Crystal; Symmetry; Case; Functional; Remark; e²qQ/h for ⁶⁹Ga [MHz]; net spin within the atom's Voronoi cell [electrons]
MgO; Fm-3m; Ga on Mg's site next to Li on Mg's site, charge -1, spin 1/2, about C2v symmetry, nucleus: Ga with 4 O at 2.03 to 2.19 Å, part of the defect and with the most spin; DD-PBE0 on HSE06 geometries; this charge is never the stable one; 9.87; 0.413